formula  space group  method  mean electron mass [electron masses]
CoLiO3Rb  Cmcm  r²SCAN+U  1.50
F6LiRu  R-3  r2SCAN  19.00
Br6CsSb  C2/m  r²SCAN+rVV10  0.51
InO4Sb  Cmmm  r2SCAN  0.23
Cl8Na2Zn3  R-3m  r2SCAN  0.42
half-Heusler BiRhZr  -  r2SCAN  1.30
C4H12Cl4FeN  Pma2  r²SCAN+rVV10  21.00
C10H20N4O4S  P-1  r²SCAN+rVV10  17.00